Calculations on YInGa2Al2As6 (Cm) with HSE06@PBE yield a computed band gap of 1.30 eV.
With DFT-PBE, we obtain for K1 La1 O6 Zr2 (No. 38) (remark: doubtful) a formation energy from the elements of -3.22 eV per atom.
Calculations on Ir1 Mn3 N1 (No. 221) (+1% biaxial strain in the (001) plane) with DFT-PBEsol (remark: doubtful) yield a density of states within about 0.2 eV of the Fermi energy of 1.289 states/eV per atom, a strain energy per atom of 4.242 meV atom⁻¹ and an average in-plane stress (tensile positive) of 6.858 GPa.
Calculations on Co1 Mn2 O9 Sn3 (No. 15) with PBE+U yield a net magnetization of 0.00 Bohr magnetons per atom.
With DFT (LDA), we obtain for Cl1 N1 Zr2 (No. 187) (+2.4% biaxial strain in the (0001) plane) a computed band gap of 0.00 eV.
With DFT-r2SCAN, we obtain for Cu5 Ni1 (No. 12) (-2% biaxial strain in the (001) plane) a maximum first-shell bond length around nickel of 2.532 Å and a lattice strain perpendicular to the (001) planes of 1.456 %.
Calculations on N8 Nb1 Ti7 (No. 12) with DFT-PBEsol yield a density of states within about 0.4 eV of the Fermi energy of 0.415 states/eV per atom.
Calculations on Hf1 O6 Sr2 Zr1 (No. 87) with DFT-PBEsol yield a computed smallest direct gap of 3.822 eV.
Calculations on Ag1 Sb3 Sn1 (No. 8) with SCAN yield a density of states within about 0.2 eV of the Fermi energy of 0.463 states/eV per atom.
Calculations on La2 O6 Sn1 Ti1 (No. 148) with MACE-MPA-0 (machine-learned potential) yield a G_VRH of 23.91 GPa, a Young's modulus E in the Hill approximation of 66.31 GPa, an elastic modulus C11 of 207.3 GPa, an elastic modulus C12 of 128.7 GPa, an elastic modulus C13 of 47.45 GPa and an elastic modulus C33 of 107.7 GPa.
With DFT-PBEsol, we obtain for monoclinic HfO2 (P21/c) (-1.2% biaxial strain in the (001) plane) an electron effective mass of 1.21 m_0.
With DFT (LDA), we obtain for Ge1 Nb1 Si1 Zr1 (No. 25) (at 6 GPa) a maximum first-shell bond length around germanium of 3.221 Å and a relative volume variation of -3.879 %.
With DFT-PBE, we obtain for Al1 N4 Nb3 (No. 187) a density of states within about 0.2 eV of the Fermi energy of 0.045 states/eV per atom.
With DFT-PBEsol, we obtain for LiFeBiNbO6 (Pm) a maximum spin magnetic moment on a single atom of 3.917 μB.
Calculations on PdCd2Zn (Pmm2) with revPBE yield an average volume per atom of 18.3 Å3/atom.
With SevenNet-l3i5 (machine-learned potential), we obtain for Ge1 Ni4 Si3 (No. 146) an average volume per atom of 11.9 Å3/atom.
Calculations on cubic zinc indium sulfide (No. 227) with PET-OMat-S (machine-learned potential) yield a formation energy from the elements of -0.62 eV per atom.
Calculations on HfZrO₄ (HZO) (No. 88) with DFT (LDA) yield a formation energy from the elements of -3.82 eV per atom.
With DFT (LDA), we obtain for HfZrMoN3 (P3m1) (-2.4% biaxial strain in the (0001) plane) an a-axis lattice constant of 2.958 Å, a c of 16.51 Å, a D_calc of 10.83 g/cm3, a mean NN distance of 2.158 Å, a shortest Zr–X distance (X in the first shell) of 2.196 Å and a maximum first-shell bond length around zirconium of 2.297 Å.
Calculations on K2CuFeCl6 (P4/mmm) with AM05 yield an average volume per atom of 23.2 Å3/atom.
With DFT-PBEsol, we obtain for N4 Si2 Ti1 (No. 6) (at 10 GPa) a computed band gap of 1.82 eV.
With PET-OMat-S (machine-learned potential), we obtain for Si2 Ti1 W1 (No. 26) a formation energy from the elements of -0.39 eV per atom.
With DFT-PBE, we obtain for Fe1 Ni1 Rh2 (No. 187) (remark: doubtful) a density of states within about 0.2 eV of the Fermi energy of 1.917 states/eV per atom and an average electron speed at the Fermi level of 2.371 10⁵ m/s.
With DFT (LDA), we obtain for Mo1 Si2 Ti1 (No. 166) an average volume per atom of 15.2 Å3/atom.